r2SCAN predicts that an In atom (neighbours O at 2.07, 2.09, 2.13, 2.13 and 2.21 Å; nearest metal Ga at 3.03 Å; 2.12 Å from the defect) at an O vacancy (charge +1; the missing O was bonded to 2 In and 2 Zn; nearest metals In at 1.8 Å, In at 2.1 Å, Zn at 2.2 Å, Zn at 2.3 Å and Ga at 3.4 Å) in InGaZnO₄ (amorphous, low density, 5.24 g/cm³) (remark: not checked against measurements; a learned potential made the glass; this method's Ga and In couplings were 30 to 70% too small in two measured radicals; the isotropic part lacks core polarization; this form is never the stable one in HSE06) has an isotropic hyperfine parameter a for In-115 of 165 MHz, a smallest-magnitude principal value of the ¹¹⁵In hyperfine tensor of 138 MHz, a ¹¹⁵In hyperfine coupling tensor principal component (intermediate in magnitude) of 142 MHz and a ¹¹⁵In hyperfine interaction along the principal axis of strongest coupling of 215 MHz.